DFT results

PtCoO2 in R-3m, Al(Pt) center, 1-in-7 replacement by OFR2 (remark: doubtful) -> density of states within about 0.4 eV of the Fermi level 0.259 states/eV per atom
LaAu2AgAl2 in P-3m1, (11-20) surface, 11.0 Å film by HSE06 -> calculated band gap 0.00 eV
IrRhZnSn in F-43m by PBEsol+DMFT -> largest lasting moment of a d shell in the paramagnet 0.090 μB, largest instantaneous moment of a d shell 1.095 μB, mass enhancement of the quasiparticles 1.070
Au4Ga3Sn3 in P3m1 by SCAN+rVV10 (remark: doubtful: it includes the strain energy of another functional's geometry) -> energy of formation -0.26 eV per atom